Computed values

## Sc2TaMoC4 (P63/mmc)
anisotropic Eliashberg theory in PBEsol results
superconducting temperature by anisotropic Eliashberg theory: 14.0 K

## LuGe3 (Cmcm, No. 63)
r²SCAN+rVV10, from the optical spectrum results
plasma energy of the free electrons: 5.55 eV

## Mn2BiSb (P-6m2)
DFT-r2SCAN results
volume: 23.0 Å³ per atom

## LiTlCaO3 (C2/m, No. 12)
DFT-r2SCAN results
formation energy: -1.90 eV per atom

## niobium(IV) oxychloride (Pmn2_1, No. 31)
r²SCAN+rVV10 results
calculated Kane energy of the transition across the least direct gap: 0.01 eV

## KLaSe3 (Pmmn, No. 59), temperature: 300
r²SCAN+rVV10 results
share of the heat-carrying phonons' scattering that is by four-phonon collisions at 300 K by the Boltzmann equation in r2SCAN: 13 %
free path beyond which half of the heat is carried at 300 K by the Boltzmann equation in r2SCAN: 19.2 nm

## Pd8Pt11Zn5 (P4/mmm, No. 123)
DFT-r2SCAN results
yellowness b*: 5
least plasma energy over polarisations: 3.35 eV
share of sunlight that a flat surface absorbs: 27 %
plasmonic quality −ε1/ε2 at 633 nm: 0.80
reflectance at 633 nm: 71 %
transmittance of daylight through a film 10 nm thick: 24 %

## Ti6Sn2B (P-62m, No. 189)
DFT-r2SCAN results
shear modulus: 80.3 GPa
Young's modulus: 199 GPa